Crystal & Method & Remark & Reaction energy E$_{rxn}$, non-interacting separate adsorbates [eV] \\
\hline
the reaction Mo(C2H5)Cl3* + H* → MoCl3* + C2H6* on Mo(110) & rev-vdW-DF2 & this method puts whole depositions too far uphill; a bond is so stretched that an adsorbate may be little more than its pieces & 0.99 \\
H-transfer step from adsorbed SiHCl to the Rh(111) surface, SiHCl* → SiCl* + H* & optB88-vdW//rev-vdW-DF2 & not checked against measurements & -0.64 \\